First-principles data

We ran r²SCAN+rVV10 on orthorhombic calcium gallium telluride (CaGa2Te4) (Cccm) and found that its effective mass of holes in the b direction is 0.35 m_e, its hole effective mass along the a axis is 0.64 m_e and its hole effective mass along c is 0.71 m_e.
When monoclinic GeSCl (Cm) is calculated with r²SCAN+rVV10, the effective mass of holes in the b direction is 1.1 m_e, the mh* (14° from a) is 1.1 m_e and the hole effective mass at 14° from the c* axis is 3.3 m_e.
We ran r2SCAN meta-GGA on orthorhombic RbY(TeO3)2 (Pnma) and found that its hole effective mass along the a axis is 1.0 m_e, its hole effective mass along c is 2.4 m_e and its effective mass of holes in the b direction is 4.0 m_e.
When orthorhombic CsKAs2P (Fmmm) is calculated with r²SCAN+rVV10, the effective mass of holes in the b direction is 0.41 m_e, the hole effective mass along the a axis is 0.59 m_e and the hole effective mass along c is 0.92 m_e.
When triclinic iron vanadium oxide (FeV2O6) (P1) is calculated with r²SCAN+U, the hole effective mass at 13° from the c axis is 4.2 m_e, the effective hole mass along a direction tilted 11° from the normal to the b–c plane is 6.4 m_e and the hole mass 9° off the (010) normal is 10 m_e.
When monoclinic C6H4Cl2CuN2S (P21/m) is calculated with r²SCAN+rVV10, the hole effective mass along the a axis is 0.98 m_e, the effective mass of holes in the b direction is 31 m_e and the hole effective mass perpendicular to the ab plane is 47 m_e.
When tetragonal barium tin molybdenum oxide (Ba4Sn3MoO12) (I4/mmm) is calculated with r²SCAN+U, the in-plane (ab) hole effective mass is 12 m_e and the hole effective mass along c is 3.7 m_e.
We ran r2SCAN meta-GGA on trigonal sodium lanthanum iridium hydride (Na2LaIrH8) (P-3m1) and found that its in-plane (ab) hole effective mass is 0.36 m_e.
We ran r2SCAN meta-GGA on trigonal Ru2OF5 (P3121) and found that its in-plane (ab) hole effective mass is 17 m_e and its hole effective mass along c is 4.9 m_e.
When triclinic C7H13FeNO9 (P-1) is calculated with r²SCAN+U+rVV10, the hole effective mass at 18° from [111] is 42 m_e.
We ran r²SCAN+rVV10 on monoclinic Sn3Se2S2 (C2/m) and found that its hole effective mass at 3° from [10−1] is 0.62 m_e, its hole effective mass at 16° from [101] is 1.3 m_e and its effective mass of holes in the b direction is 1.6 m_e.
When monoclinic Na2NbO2(AsO4) (C2/c) is calculated with r2SCAN meta-GGA, the mh* (7° from a) is 5.9 m_e, the effective mass of holes in the b direction is 10 m_e and the hole effective mass at 7° from the c* axis is 32 m_e.
When monoclinic MgNiP2O7 (P21/c) is calculated with r²SCAN+U, the hole effective mass along c is 7.0 m_e and the effective mass of holes in the b direction is 7.1 m_e.
When TlMnPdCl6 (P1) is calculated with r²SCAN+U+rVV10, the hole effective mass at 19° from [011] is 2.8 m_e, the hole effective mass at 4° from [1−10] is 3.4 m_e and the hole effective mass at 20° from [11−1] is 9.3 m_e.
When monoclinic C6H2Cl4 (P21/c) is calculated with r²SCAN+rVV10, the hole effective mass along the a axis is 1.7 m_e.
We ran r2SCAN meta-GGA on Ca2CeS4 (Pbam) and found that its effective mass of holes in the b direction is 1.5 m_e, its hole effective mass along the a axis is 1.8 m_e and its hole effective mass along c is 2.4 m_e.